Calculated properties

formula  symmetry  theory  D(E) averaged from about 0.4 eV below to about 0.4 eV above E_F [states/eV per atom]
NbPt6In  P4/mmm  r²SCAN+SOC  0.347